Computed values

Cs2Ta2Te3S3 (P2221) | r²SCAN+rVV10 | magnetic moment: 0.00 μB per atom